First-principles data

With DFT (PBEsol), we obtain for the (11-20) surface of InGaSb2 (P3m1) (8.9 Å film) a VBM depth below vacuum of 4.78 eV.

Calculations on a GaAlO3(0001) slab (R-3) (film thickness 4.5 Å) with WC yield a VBM depth below vacuum of 5.93 eV.

Calculations on a sheet of LiOH (P4/nmm) (5 layers) with HSE06@PBE yield a VBM depth below vacuum of 6.33 eV.

Calculations on a Ga2AlN3(11-20) slab (P3m1) (film thickness 6.4 Å) with WC yield a VBM depth below vacuum of 5.73 eV.